r2SCAN meta-GGA predicts that lanthanum-site carbon (C_La) in A-type lanthanum oxide (charge +1, at a 4-fold site of O, 4-fold site of O and a 4-fold site of O, C1 symmetry, local vibrational mode: the 2nd highest of 6) (remark: its lab check passed, but had no case like this; the structure may be metastable in r2SCAN) has a change in harmonic wavenumber when the defect's carbon-12 atom is replaced by carbon-13 of -38.8 1/cm and a ¹⁶O → ¹⁸O isotope shift of the harmonic frequency for an O atom 1.31 Å from the defect C atom of -10.0 1/cm.
r2SCAN meta-GGA predicts that a silicon–fluorine defect pair (Si_Hf–F_O) in hafnium oxide in No. 29 (charge +1, at a 3-fold site of O, C1 symmetry, local vibrational mode: the 2nd highest of 3, mainly a stretch of O-Si) (remark: its lab check passed, but had no case like this) has an isotopic shift Δν in the harmonic approximation (³⁰Si relative to ²⁸Si at the Si atom of the defect) of -11.3 1/cm and a ¹⁶O → ¹⁸O isotope shift of the harmonic frequency for an O atom 1.63 Å from the defect Si atom of -21.4 1/cm.
r2SCAN meta-GGA gives a hydrogen–boron defect pair (Hᵢ–B_Ga) in zincblende gallium arsenide (charge -1, C3v symmetry, local vibrational mode: the highest of 4, mainly a stretch of B-H) a change in harmonic wavenumber upon deuteration at the defect's H site of -651.5 1/cm, a H/D wavenumber ratio in the harmonic approximation on deuteration of the defect of 1.361 and a Δω_harm (¹¹B→¹⁰B at defect B) of 9.4 1/cm.
r2SCAN meta-GGA gives N on P's site next to Si on In's site in zinc-blende InP in F-43m (charge +1, C3v symmetry, local vibrational mode: the 3rd highest of 6) (remark: may lie within the host's longitudinal optical band) an isotopic shift Δν in the harmonic approximation (³⁰Si relative to ²⁸Si at the Si atom of the defect) of -3.5 1/cm and a harmonic ¹⁴N → ¹⁵N isotope shift for the defect N atom of -1.6 1/cm.
r2SCAN meta-GGA gives Si on Hf's site next to a vacancy of Hf in HfSiO4 in I41/amd (charge -4, C2 symmetry, local vibrational mode: the 3rd highest of 3 found about its light atoms, in a phonon gap) (remark: its lab check passed, but had no case like this) an isotopic shift Δν in the harmonic approximation (³⁰Si relative to ²⁸Si at the Si atom of the defect) of -6.6 1/cm.
r2SCAN meta-GGA gives a hydrogen–chlorine defect pair (Hᵢ–Cl_S) in tungstenite (tungsten disulfide) in No. 194 (2H polytype, at the measured lattice, charge 0, Cs symmetry, local vibrational mode: the 6th highest of 6, mostly of atoms other than the defect's H, in a phonon gap) (remark: its lab check passed, but had no case like this) a harmonic LVM isotope shift, ³⁷Cl substituted for ³⁵Cl at one Cl 1.85 Å from the defect's H of -5.0 1/cm.
r2SCAN meta-GGA predicts that a silicon–indium defect pair (Si_Ga–In_Ga) in wurtzite gallium nitride in No. 186 (charge +1, C1 symmetry, local vibrational mode: the highest of 7, mainly a stretch of N-Si) has an isotopic shift Δν in the harmonic approximation (³⁰Si relative to ²⁸Si at the Si atom of the defect) of -5.2 1/cm and a Δω_harm (¹⁴N → ¹⁵N at an N site 1.76 Å from the defect Si) of -17.1 1/cm.
r2SCAN meta-GGA predicts that a nitrogen–boron defect pair (Nᵢ–B_Al) in wurtzite aluminum nitride in No. 186 (charge -1, Cs symmetry, local vibrational mode: the 3rd highest of 3, in a phonon gap) (remark: its lab check passed, but had no case like this) has a harmonic ¹⁴N → ¹⁵N isotope shift for the defect N atom of -2.0 1/cm.